## La3Rh2Sn4 in C2/m
DFT-r2SCAN results
interband ε$_2$ averaged over 800–2500 nm: 28

## CaMoRuP$_2$ in I$\bar{4}$m2
DFT-r2SCAN results
interband ε$_2$ averaged over 800–2500 nm: 26

## La$_4$IrAsSe$_2$ in P2/m
r2SCAN+rVV10 results
interband ε$_2$ averaged over 800–2500 nm: 6.5

## Lu$_5$Si$_3$B in P6$_3$/mcm
DFT-r2SCAN results
interband ε$_2$ averaged over 800–2500 nm: 28

## CoAlSi in F$\bar{4}$3m
DFT-r2SCAN results
interband ε$_2$ averaged over 800–2500 nm: 20

## BaPt$_2$Ge$_2$ in C2/m
DFT-r2SCAN results
interband ε$_2$ averaged over 800–2500 nm: 14

## W5As4 in I4/m
DFT-r2SCAN results
interband ε$_2$ averaged over 800–2500 nm: 26

## Pd$_4$Au$_5$Zn in P4/mmm
DFT-r2SCAN results
interband ε$_2$ averaged over 800–2500 nm: 34

## LaYSb in I4/mmm
r2SCAN+rVV10 results
interband ε$_2$ averaged over 800–2500 nm: 24

## ScHf$_3$As$_4$ in I4/mmm
DFT-r2SCAN results
interband ε$_2$ averaged over 800–2500 nm: 11

## Cu$_3$MgTe$_4$ in P$\bar{4}$3m
DFT-r2SCAN results
interband ε$_2$ averaged over 800–2500 nm: 19

## BaMgGe$_2$ in Pnma
DFT-r2SCAN results
interband ε$_2$ averaged over 800–2500 nm: 18

## LaPtAuSn$_2$ in P4/nmm
DFT-r2SCAN results
interband ε$_2$ averaged over 800–2500 nm: 21

## ZrTiRh$_2$ in Cmcm
DFT-r2SCAN results
interband ε$_2$ averaged over 800–2500 nm: 35

## Li$_3$Zn$_2$Sn$_4$ in P6$_3$/mmc
DFT-r2SCAN results
interband ε$_2$ averaged over 800–2500 nm: 19

## TiRh$_2$Pd in P4/mmm
DFT-r2SCAN results
interband ε$_2$ averaged over 800–2500 nm: 37